Calculated properties

9R-BaSiO$_3$, -1.5% uniaxial strain along [1-100] by M05-2X => calculated E$_g$ (direct) 9.486 eV
Al$_3$P$_2$As (I$\bar{4}$m2), +3% biaxial strain in the (001) plane, other dimensions held by HSE06 => calculated E$_g$ (direct) 2.616 eV
Sr$_3$Lu$_4$O$_9$ (R32) by HISS+SOC => calculated E$_g$ (direct) 5.462 eV
RaSrSTe (R3m), +3% uniaxial strain along [0001] by HSE06 => calculated E$_g$ (direct) 2.875 eV